Calculated properties

Q: What does PBEsol give for a neutral S monovacancy (V<sub>S</sub>) (site 1 of 5) in monoclinic Cd<sub>4</sub>MnS<sub>5</sub> in Cm (simulation box of 30 atoms)?
A: The mean outward shift of the defect site's first shell of neighbours is -0.421 Å and the largest shift of a host atom is 0.681 Å.

Task: estimate the PBEsol result for a neutral O monovacancy (V<sub>O</sub>) (site 3 of 5) in monoclinic silicon(IV) oxide (SiO<sub>2</sub>) in C2 (simulation box of 24 atoms).
Answer: mean outward shift of the defect site's first shell of neighbours -0.213 Å and largest shift of a host atom 0.399 Å

Task: estimate the PBEsol result for a neutral Ga monovacancy (V<sub>Ga</sub>) (site 3 of 3) in rhombohedral ordered Ga<sub>0.6</sub>Al<sub>0.4</sub>As in R3m (simulation box of 40 atoms).
Answer: mean outward shift of the defect site's first shell of neighbours -0.224 Å and largest shift of a host atom 0.300 Å

Task: estimate the PBE result for a neutral Cs-on-Rb antisite in Cs3RbCl4 in Cmmm (32-atom cell).
Answer: mean outward shift of the defect site's first shell of neighbours 0.053 Å and largest shift of a host atom 0.053 Å

Task: estimate the PBEsol result for a neutral Mg monovacancy (V<sub>Mg</sub>) (site 2 of 2) in rhombohedral Mg<sub>2</sub>TiGeO<sub>6</sub> in R3 (simulation box of 40 atoms).
Answer: mean outward shift of the defect site's first shell of neighbours 0.134 Å and largest shift of a host atom 0.190 Å

Task: estimate the PBE result for a neutral Cu-on-Al antisite (Cu<sub>Al</sub>) in tetragonal Ru<sub>2</sub>CoCuAl<sub>8</sub> in P4/mmm (simulation box of 24 atoms).
Answer: mean outward shift of the defect site's first shell of neighbours -0.048 Å and largest shift of a host atom 0.145 Å

Task: estimate the r2SCAN result for a neutral Cd monovacancy (V<sub>Cd</sub>) in tetragonal Ti<sub>2</sub>Cd in I4/mmm (simulation box of 27 atoms).
Answer: mean outward shift of the defect site's first shell of neighbours -0.029 Å and largest shift of a host atom 0.115 Å

Task: estimate the PBE result for a neutral Mg-on-Zn antisite in MgZnO2 in P3m1 (36-atom cell).
Answer: mean outward shift of the defect site's first shell of neighbours -0.021 Å and largest shift of a host atom 0.039 Å